Computed values

* Ge7C in P3m1: MACE-MPA-0 (machine-learned potential) elastic constant C44 33.16 GPa
* Cd4SeSTe2 in Pm, (001) in-plane biaxial strain of -2.4%: Stillinger-Weber (force field) energy relative to the unstrained cell 10.13 meV/atom, mean in-plane stress, positive in tension -2.293 GPa
* Sc2InAlO6 in R3, at 6 GPa: HSE03 theoretical smallest direct gap 5.589 eV
* Zn4S3Se in Pm: PET-OMAD-S (machine-learned potential) volume 20.0 Å³ per atom
* HZO in I41/a: PBE0@PBE theoretical band gap 7.00 eV
* Sn4S5Se3 in Cm, -2% biaxial strain in the (001) plane: PBEsol energy relative to the unstrained cell 5.998 meV/atom, mean in-plane stress, positive in tension -2.000 GPa
* ZrTaTi6Si8 in Pmm2, at 4 GPa: r2SCAN volume 14.6 Å³ per atom
* VN in Fm-3m, at 10 GPa: PBEsol lattice constant a 4.037 Å, density 6.559 g/cm³, mean distance to the nearest neighbour 2.018 Å, mean distance from the V site to its 6 nearest neighbours 2.018 Å [experimental value: VN (Fm-3m) at ambient pressure: density 6.13 g/cm³ (298 K); VN (fcc, Fm-3m) at ambient pressure: a = 4.129 Å]